| Compound | Space group | Functional | D(E) averaged from about 0.4 eV below to about 0.4 eV above EF [states/eV per atom] |
|---|---|---|---|
| Ga₃AlN₂As₂ | P3m1 | PBE | 0.134 |